Computed values

Compound & Functional & Remark & Log10 of the forward rate constant in s⁻¹ (200 °C) & Log10 of the forward rate constant in s⁻¹ (300 °C) & Log10 of the forward rate constant in s⁻¹ (400 °C) & Log10 of the backward rate constant in s⁻¹ (300 °C, per site at unit coverages) \\
\hline
dissociation of adsorbed AlClI into AlCl* and I* on Al-terminated Al3Ti(110) & harmonic transition-state theory on r2SCAN+rVV10//rev-vdW-DF2 & the same calculation in rev-vdW-DF2 missed its lab check on barriers & 10.4 & 10.8 & 11.0 & 12.4 \\